[r2SCAN meta-GGA] cobalt substituting for aluminum at the Σ7 (321)[1̄11] symmetric tilt grain boundary in CsCl-type NiAl, one solute atom per 0.92 nm² (remark: not checked against measurements): E_seg,min (from a substitutional site in bulk NiAl, negative if bound) = -0.29 eV